Computed values

Mo (molybdenum) (Im$\bar{3}$m), pair of substitutional silicon (replacing molybdenum) and interstitial carbon atoms, pair at 2.40 Å in a cell of 108 lattice sites, no bridging host atoms, 5 Mo in the first shell of C / DFT (r2SCAN) / shortest carbon-molybdenum distance: 1.93 Å